Computed values

Calculations on tetragonal Pt$_8$Sn [I4/mmm, No. 139] (-0.8% equibiaxial strain in (110)) with r²SCAN yield an a of 8.436 Å, a cell length c of 3.963 Å, a theoretical density of 19.78 g/cm^3, a mean nearest-neighbour distance of 2.791 Å, a minimum first-shell distance around Sn of 2.788 Å and a maximum first-shell bond length around tin of 2.821 Å.
Calculations on monoclinic ordered Be$_2$MgSe$_{0.5}$Te$_{2.5}$ [Cm, No. 8] with r²SCAN yield an a of 13.73 Å, a b-axis lattice constant of 4.115 Å, a cell length c of 11.82 Å, a theoretical density of 4.425 g/cm^3, a mean nearest-neighbour distance of 2.437 Å and a β (conventional cell) of 115.7 degrees.